DFT results

With r2SCAN meta-GGA, we obtain for a Ga atom (bonded to 5 O; 3.69 Å from the defect) at an O vacancy (charge +2; the missing O was bonded to 2 In and 1 Ga; nearest metals In at 2.1 Å, In at 2.5 Å, Ga at 2.6 Å, Ga at 3.2 Å and Zn at 3.6 Å) in low-density amorphous InGaZnO4 (5.53 g/cm³) (remark: not checked against measurements; a learned potential made the glass; includes a lasting rearrangement of the glass; without the cell's charged background, about 0.2 eV higher per unit of positive charge; with the core hole its sign may differ) a Ga 1s XPS binding energy shift (initial-state approximation) referenced to the mean of all Ga sites in the defect-free film of -0.51 eV and an initial-state Ga 1s core-level binding energy shift relative to the same atom in the defect-free structure of 0.06 eV.